First-principles data

LDA gives the (010) monoclinic Bi5Y6Te surface in C2/m (film 13.2 angstroms in thickness) a workfunction of 3.70 eV.

HSE12 predicts that cubic NiRhTa6 in Pm-3 has a density of electronic states g(E) within roughly 0.4 eV on either side of the Fermi level of 0.477 states/eV per atom.

SevenNet-l3i5 (machine-learned potential) predicts that tetragonal CoBaSi in P4/nmm (remark: doubtful: it relaxed to a cell whose proportions differ from the given one's by over 8%) has a volume of 25.9 Å³/atom.

optB88-vdW predicts that the (11-20) rhombohedral NbZr2HfN4 surface in R-3m (film 8.0 angstroms in thickness) has a calculated band gap of 0.00 eV.

r2SCAN gives monoclinic Mo2TiHf5N8 in P2/m an E_f of -1.56 eV atom⁻¹.

LDA predicts that TlHCl2 in P21/m has an electron effective mass of 0.51 m0.

PBEsol gives the (100) orthorhombic ZnMg2SSe2 surface in Cmc2_1 (film 12.3 angstroms in thickness) an EA of 3.52 eV.

LDA predicts that the (101) L10 PtV surface (film 6.6 angstroms in thickness) has a density of electronic states g(E) within roughly 0.2 eV on either side of the Fermi level of 1.087 states/eV per atom.

PBEsol+U gives the (100) monoclinic ZnSr2NAs surface in P2_1/m (film 6.5 angstroms in thickness) an EA of 1.91 eV.

r2SCAN gives the (100) surface of orthorhombic BeSiN2 in Pna21 (7.5 Å film) an E_vac − E_VBM of 5.88 eV.

r²SCAN+D3(BJ)-ATM+SOC gives the (10-10) trigonal Mo5Ta surface in P-3m1 (film 3.9 angstroms in thickness) a workfunction of 4.13 eV.

PBEsol gives τ-manganese aluminum a density of electronic states g(E) within roughly 0.4 eV on either side of the Fermi level of 0.591 states/eV per atom, a spin polarisation near the Fermi level of -41.39 % and a maximum local spin moment of 2.278 Bohr magnetons. As measured, MnAl (τ, P4/mmm) has an ordered moment of 1.94 μB (for Mn).